Calculated properties

Crystal	Symmetry	Theory	Average distance from Hf to its 8 nearest neighbors [angstrom]
Mg3Hf2ZrIr3In3	Imm2, orthorhombic	HSE06	2.839
HfZr2Co3Zn3In3	Imm2, orthorhombic	r2SCAN	2.728